Simulation summary

When Sr_K in α-potassium acid fluoride (space group I4/mcm, tetragonal) is calculated with r2SCAN with HSE06 band edges, the (+1/0) thermodynamic transition level above the valence band edge is 9.18 eV and the (+1/0) thermodynamic transition level below the conduction band edge is 0.22 eV.
When Al_Zn in tetragonal CdZn3Se4 (space group P-4m2, tetragonal) (2f position, fractional coordinates 0.5, 0.5, 0.26) is calculated with DD-RSH-CAM, the (+1/0) thermodynamic transition level above the valence band edge is 2.68 eV and the (+1/0) thermodynamic transition level below the conduction band edge is 0.02 eV.
We ran HSE06 on interstitial Y in RbYS2 (space group R-3m) and found that its (+3/+2) thermodynamic transition level above the valence band edge is 2.28 eV, its (+3/+2) thermodynamic transition level below the conduction band edge is 0.99 eV, its (+2/+1) thermodynamic transition level above the valence band edge is 2.66 eV, its (+2/+1) thermodynamic transition level below the conduction band edge is 0.61 eV, its (+1/0) thermodynamic transition level above the valence band edge is 3.13 eV and its (+1/0) thermodynamic transition level below the conduction band edge is 0.13 eV.
We ran r2SCAN+rVV10 with HSE06 band edges on Sn_As in monoclinic GeSi2As3 (space group C2/m, monoclinic) (4i position, fractional coordinates 0.34, 0, 0.95) and found that its (0/-1) thermodynamic transition level above the valence band edge is 0.06 eV and its (0/-1) thermodynamic transition level below the conduction band edge is 1.19 eV.
When Al_Zn in tetragonal CdZnSe2 (space group P-4m2, tetragonal) is calculated with HSE06, the (+1/0) thermodynamic transition level above the valence band edge is 1.82 eV and the (+1/0) thermodynamic transition level below the conduction band edge is 0.02 eV.
We ran DD-RSH-CAM on Ag vacancy in AgZnGaS3 (space group Cm) (remark: further charges may be stable) and found that its (+1/-1) thermodynamic transition level above the valence band edge is 0.45 eV and its (+1/-1) thermodynamic transition level below the conduction band edge is 2.01 eV.
We ran HSE06 on Zr_Y in monoclinic Cs3Y(PO4)2 (space group P21, monoclinic) (Wyckoff site 2a, x = 0.16, y = 0.15, z = 0.66) and found that its (+1/0) thermodynamic transition level above the valence band edge is 5.21 eV, its (+1/0) thermodynamic transition level below the conduction band edge is 1.05 eV, its (0/-1) thermodynamic transition level above the valence band edge is 6.23 eV and its (0/-1) thermodynamic transition level below the conduction band edge is 0.02 eV.
We ran r2SCAN with HSE06 band edges on Ta_Ti in orthorhombic barium metatitanate (space group C2221, orthorhombic) (Wyckoff site 4a, x = 0.03, y = 0, z = 0) (remark: further charges may be stable) and found that its (+1/0) thermodynamic transition level above the valence band edge is 3.47 eV and its (+1/0) thermodynamic transition level below the conduction band edge is 0.13 eV.
We ran HSE06 on F_O in tetragonal Rb2K2OI2 (space group I4/mmm, tetragonal) (remark: further charges may be stable) and found that its (+1/0) thermodynamic transition level above the valence band edge is 2.30 eV and its (+1/0) thermodynamic transition level below the conduction band edge is 0.14 eV.
We ran HSE06 on V_Mo–W_Mo in molybdenite (moly disulfide) (space group P63/mmc, hexagonal) (remark: W_Mo–v_Mo(-3) may not be converged) and found that its (-2/-3) thermodynamic transition level above the valence band edge is 1.29 eV and its (-2/-3) thermodynamic transition level below the conduction band edge is 0.14 eV.
When P_Si–B_C in 3C-carborundum (space group F-43m, cubic) is calculated with HSE06, the (+1/0) thermodynamic transition level above the valence band edge is 0.18 eV and the (+1/0) thermodynamic transition level below the conduction band edge is 2.05 eV.
When Sn_S in orthorhombic Sr2SnS4 (space group Ama2, orthorhombic) (Wyckoff position 8c at (0.05, 0.27, 0.16)) is calculated with HSE06, the (+3/+2) thermodynamic transition level above the valence band edge is 0.58 eV, the (+3/+2) thermodynamic transition level below the conduction band edge is 3.02 eV, the (+2/0) thermodynamic transition level above the valence band edge is 2.23 eV, the (+2/0) thermodynamic transition level below the conduction band edge is 1.37 eV, the (0/-1) thermodynamic transition level above the valence band edge is 2.53 eV and the (0/-1) thermodynamic transition level below the conduction band edge is 1.08 eV.
We ran DD-RSH-CAM on Li on Au's site in LiAuF4 (space group C2/c) (remark: further charges may be stable) and found that its (0/-1) thermodynamic transition level above the valence band edge is 4.17 eV, its (0/-1) thermodynamic transition level below the conduction band edge is 3.86 eV, its (-1/-2) thermodynamic transition level above the valence band edge is 4.71 eV and its (-1/-2) thermodynamic transition level below the conduction band edge is 3.32 eV.
We ran HSE06 on interstitial Sr in Sr3Ga2O6 (space group I4/mmm) (remark: further charges may be stable) and found that its (+2/+1) thermodynamic transition level above the valence band edge is 2.76 eV, its (+2/+1) thermodynamic transition level below the conduction band edge is 0.09 eV, its (+1/0) thermodynamic transition level above the valence band edge is 2.83 eV and its (+1/0) thermodynamic transition level below the conduction band edge is 0.02 eV.
When Te_Al in tetragonal BaAl2Te4 (space group P4/nbm, tetragonal) (2d position, fractional coordinates 0.75, 0.25, 0.5) is calculated with DD-RSH-CAM, the (+2/+1) thermodynamic transition level above the valence band edge is 0.25 eV, the (+2/+1) thermodynamic transition level below the conduction band edge is 2.36 eV, the (+1/0) thermodynamic transition level above the valence band edge is 1.25 eV, the (+1/0) thermodynamic transition level below the conduction band edge is 1.35 eV, the (0/-1) thermodynamic transition level above the valence band edge is 1.66 eV and the (0/-1) thermodynamic transition level below the conduction band edge is 0.95 eV.
We ran HSE06 on N_O in trigonal Sr2CaO3 (space group P-3m1, trigonal) (Wyckoff 2d, x = 1/3, y = 2/3, z = 0.85) and found that its (+2/+1) thermodynamic transition level above the valence band edge is 1.11 eV, its (+2/+1) thermodynamic transition level below the conduction band edge is 3.76 eV, its (+1/0) thermodynamic transition level above the valence band edge is 1.14 eV, its (+1/0) thermodynamic transition level below the conduction band edge is 3.73 eV, its (0/-1) thermodynamic transition level above the valence band edge is 2.54 eV and its (0/-1) thermodynamic transition level below the conduction band edge is 2.33 eV.
When P vacancy in CdInPSe (space group R3m) is calculated with HSE06 (remark: further charges may be stable), the (+3/+1) thermodynamic transition level above the valence band edge is 0.53 eV, the (+3/+1) thermodynamic transition level below the conduction band edge is 0.83 eV, the (+1/-1) thermodynamic transition level above the valence band edge is 1.07 eV and the (+1/-1) thermodynamic transition level below the conduction band edge is 0.29 eV.
We ran DD-RSH-CAM on Ni_Zn in tetragonal CuZn2AlS4 (space group I-42m, tetragonal) and found that its (+1/0) thermodynamic transition level above the valence band edge is 0.88 eV, its (+1/0) thermodynamic transition level below the conduction band edge is 3.06 eV, its (0/-1) thermodynamic transition level above the valence band edge is 3.40 eV and its (0/-1) thermodynamic transition level below the conduction band edge is 0.54 eV.
We ran r2SCAN with HSE06 band edges on N_O in brannerite-type magnesium metavanadate (4i position, fractional coordinates 0.31, 0, 0.44) and found that its (+3/+2) thermodynamic transition level above the valence band edge is 1.67 eV and its (+3/+2) thermodynamic transition level below the conduction band edge is 2.49 eV.
When V_Ga in spinel zinc gallium oxide is calculated with HSE06, the (-2/-3) thermodynamic transition level above the valence band edge is 2.13 eV and the (-2/-3) thermodynamic transition level below the conduction band edge is 2.27 eV.
We ran r2SCAN with HSE06 band edges on V_F in elpasolite Cs2NaScF6 (space group Fm-3m, cubic) and found that its (+1/0) thermodynamic transition level above the valence band edge is 6.81 eV, its (+1/0) thermodynamic transition level below the conduction band edge is 2.63 eV, its (0/-1) thermodynamic transition level above the valence band edge is 8.74 eV and its (0/-1) thermodynamic transition level below the conduction band edge is 0.70 eV.
When V_S in orthorhombic Mg2CdS3 (space group Fdd2, orthorhombic) (Wyckoff position 16b at (0.01, 0.08, 0.88)) is calculated with HSE06 (remark: further charges may be stable), the (+2/0) thermodynamic transition level above the valence band edge is 1.85 eV and the (+2/0) thermodynamic transition level below the conduction band edge is 1.72 eV.
We ran r²SCAN on Y_Hf–S_O in monoclinic hafnium(IV) oxide (remark: a level of S_O–Y_Hf may be missing) and found that its (+3/+1) thermodynamic transition level above the valence band edge is 0.91 eV and its (+1/-1) thermodynamic transition level above the valence band edge is 1.47 eV.
We ran r2SCAN with HSE06 band edges on V_O in rhombohedral Bi3ScO6 (space group R-3, rhombohedral) (at (0.05, 0.2, 0.39), Wyckoff 18f) (remark: further charges may be stable) and found that its (+2/0) thermodynamic transition level above the valence band edge is 2.08 eV and its (+2/0) thermodynamic transition level below the conduction band edge is 1.39 eV.